Computed values

Q: What does PBEsol give for antifluorite K2Se (Fm-3m)?
A: The Poisson's ratio (Hill average) is 0.288, the longitudinal speed of sound in a polycrystal is 3.513 km/s, the transverse speed of sound in a polycrystal is 1.918 km/s and the elastic Debye temperature is 191.8 K.

Q: What does HSE06@PBE give for cubic strontium magnesium oxide (Sr₃MgO₄) (Pm3̄m)?
A: The theoretical band gap is 3.72 eV.

Q: What does revPBE give for MgZnSe2 (P3m1) (remark: without LO-TO splitting)?
A: The highest zone-center phonon frequency is 275 cm-1.

Q: What does PBEsol give for trigonal La₂Se₂S (P3̄m1) (remark: doubtful: it relaxed to a cell whose proportions differ from the given one's by over 8%)?
A: The mean electron effective mass is 0.39 m_e.

Task: estimate the PBEsol result for L12 Pt₃Ti.
Answer: density 17.73 g/cm³, mean distance to the nearest neighbour 2.757 Å, lattice constant a 3.899 Å and mean distance from the Pt site to its 12 nearest neighbours 2.757 Å
As measured, it has a = 3.898 Å (L1_2, 298 K).

Q: What does PBEsol give for tetragonal germanium disulfide (I4̄2d)?
A: The mean electron effective mass is 0.85 m_e.

Task: estimate the LDA result for wurtzite cadmium sulphide.
Answer: hole mass (harmonic mean over directions) 0.275 m_e
When it is measured, the hole mass is 0.8 m_e (wurtzite).

Task: estimate the SevenNet-0 (machine-learned potential) result for tetragonal InBN₂ (P4̄m2).
Answer: bulk modulus 171 GPa